| Crystal | Space group | Case | Theory | Remark | Result |
|---|---|---|---|---|---|
| GaAl₃Cu₄Te₈ | C2, monoclinic | - | DFT (r2SCAN) | - | orientationally averaged effective hole mass (harmonic average) 0.269 m_e; ΔE_mix vs. I-42d CuGaTe₂ and I-42d CuAlTe₂ 0.348 meV/atom |
| TiRh2Ni | P4/mmm | neutral Ni-on-Rh antisite, 32-atom cell, from the pure elements | PET-OMat-S (machine-learned potential) | - | defect formation energy 0.23 eV |
| Pd₂ScMg₂ | P-3m1, trigonal | (11-20) surface plane, 9.0 Å thick layer | PET-OMAD-S (machine-learned potential) | - | specific surface energy 1.09 J/m^2 |
| Cu8GaAl2 | P-1 | (100) surface, 3.5 Å film | DFT (r2SCAN) | - | average distance from each atom to its closest neighbor 2.425 Å; film thickness t from the outermost nuclear positions 2.684 Å; shortest interatomic distance 2.387 Å |
| Ti₂Cs₂Te₃Se | P1, triclinic | - | SevenNet-0 (machine-learned potential) | - | atomic volume 42.3 Å³ per atom |
| NbSe₂IBr | P-1, triclinic | sulfur incorporated on the iodine sublattice, 1/6 substitution | rVV10 | - | net spin magnetic moment per cell 1 μB; largest atomic spin magnetic moment 0.388 μB |
| RbGeVCl₆ | P312, trigonal | (11-20) surface plane, 13.0 Å thick layer | hybrid DFT (HSE06) | - | ionization potential (IP) 6.68 eV |
| Si₇Ge₂Sn₅ | Cm, monoclinic | neutral silicon monovacancy (site 1 of 7), 42-atom supercell | DFT (r2SCAN) | - | average outward breathing displacement of the defect's nearest neighbours -0.326 Å; largest displacement magnitude among host-lattice atoms 0.362 Å |
| Pd₃BaO₄ | Pm-3n, cubic | - | MACE-MPA-0 (machine-learned potential) | - | atomic volume 13.6 Å³ per atom |
| In4Al7GeAs10Sb2 | P3m1 | middle pair | r²SCAN+D3(BJ)-ATM | doubtful: it includes the strain energy of another functional's geometry | energy of the pair relative to the two isolated defects -0.054 eV |
| NiSeO₃ | Pnma, orthorhombic | (100) surface plane, 11.7 Å thick layer | HISS | not the ground state | electron affinity (EA) 3.81 eV |
| SrNb5O8 | P4/m | - | DFT (PBEsol) | - | mean density of states in a window of roughly ±0.4 eV centred on EF 0.204 states/eV per atom |